Crystal & Symmetry & Case & Theory & Remark & Result \\
\hline
FeCoB & Ima2 & (001) in-plane biaxial strain of -0.75% & DFT-PBEsol & - & maximum distance from Fe to its first-shell neighbors 2.648 Å; (001) out-of-plane strain 0.636 % \\
FeOsBi$_{2}$I$_{2}$ & P2/m & (100) in-plane biaxial strain of +1.5% & DFT-PBEsol & - & maximum distance from Fe to its first-shell neighbors 2.701 Å; (100) out-of-plane strain -1.249 % \\
FeNiB & Amm2 & +1.5% uniaxial strain along [001] & DFT-PBE & - & maximum distance from Fe to its first-shell neighbors 2.703 Å; average lateral strain -0.424 % \\
MnFeNi & Cm & +0.75% strain applied along the [010] axis & DFT-PBE & - & maximum distance from Fe to its first-shell neighbors 2.535 Å; average lateral strain -0.137 % \\
β-FeB & Pnma & (100) in-plane biaxial strain of +2.4% & DFT-PBE & - & maximum distance from Fe to its first-shell neighbors 2.204 Å; (100) out-of-plane strain -2.745 % \\
Fe5Ni3 & Cmmm & +2.4% biaxial strain in the (100) plane & DFT (LDA) & doubtful & maximum distance from Fe to its first-shell neighbors 2.489 Å; (100) out-of-plane strain -1.042 % \\
Zr$_{4}$Mo$_{5}$Fe$_{3}$ & C2/m & +2% strain applied along the [010] axis & DFT-PBE & - & maximum distance from Fe to its first-shell neighbors 2.661 Å; average lateral strain -0.704 % \\
FeCo$_{3}$ & Cmmm & +1.5% strain applied along the [001] axis & DFT-PBEsol & - & maximum distance from Fe to its first-shell neighbors 2.518 Å; average lateral strain -0.454 % \\